Calculated properties

DFT (r2SCAN) gives orthorhombic Cu3PSe2S2 in No. 31 a highest longitudinal piezoelectric constant e of 0.21 C m⁻², a largest longitudinal piezoelectric charge coefficient of 1.8 pC/N, a maximum shear piezoelectric charge constant of 2.5 pC/N, a magnitude of the hydrostatic piezoelectric coefficient dh of 0.3 pC/N, a maximum longitudinal piezoelectric voltage coefficient of 16.8 mV m/N and a max. coupling kt² of 0.3 %.

DFT (r2SCAN) predicts that shimazakiite-4O (calcium pyroborate) has a highest longitudinal piezoelectric constant e of 0.07 C m⁻², a largest longitudinal piezoelectric charge coefficient of 1.1 pC/N, a maximum shear piezoelectric charge constant of 4.6 pC/N, a magnitude of the hydrostatic piezoelectric coefficient dh of 0.0 pC/N, a maximum longitudinal piezoelectric voltage coefficient of 16.2 mV m/N and a max. coupling kt² of 0.0 %.